Mg2CoZn2In (C2/m) by PBEsol -> density of states within about 0.2 eV of the Fermi level 0.474 states/eV per atom, shear modulus (Hill average) 49.82 GPa, Young's modulus (Hill average) 125.3 GPa, Poisson's ratio (Hill average) 0.258, longitudinal speed of sound in a polycrystal 5.059 km/s, transverse speed of sound in a polycrystal 2.891 km/s
Sr2Au2GeSi (P4mm) by PBEsol -> density of states within about 0.2 eV of the Fermi level 0.573 states/eV per atom, shear modulus (Hill average) 24.15 GPa, Young's modulus (Hill average) 62.64 GPa, elastic constant C11 93.97 GPa, elastic constant C12 23.00 GPa, elastic constant C13 42.02 GPa